DFT results

Q: What does r2SCAN give for Na2CaCd2Te4 (space group C2/m, monoclinic)?
A: The atomic volume is 32.7 Å3/atom.

Task: estimate the evGW0@r2SCAN result for Ba3Sr3SSe3Te2 (space group Cm, monoclinic).
Answer: computed band gap 3.10 eV